First-principles data

Formula, Case, Functional, Remark, "Solute binding energy at the most stable site relative to a substitutional site in bulk Rh, negative if bound [eV]"
F at the Σ5 (210)[001] symmetric tilt grain boundary in fcc Rh, one solute atom per 0.81 nm², r2SCAN, this method missed its lab check, -1.38